Simulation summary

LAK ΔSCF on r2SCAN geometries run on a-InGaZnO4 at a low density of 4.75 g/cm³, O atom (neighbours Ga at 1.85 Å (which has 4 O), Ga at 1.85 Å (4 O), Zn at 2.01 Å (3 O); 2.92 Å from the defect) at interstitial H (charge -1; as H on metal; nearest metals Zn at 1.7 Å, In at 2.2 Å, In at 2.2 Å, Ga at 2.9 Å and In at 3.3 Å) (remark: not checked against measurements; a learned potential made the glass; usually not the lowest form at this charge; includes a lasting rearrangement of the glass; without the cell's charged background, about 0.2 eV higher per unit of positive charge) finished: core-level O 1s binding-energy shift (relative to its element's mean in the defect-free film) = -0.09 eV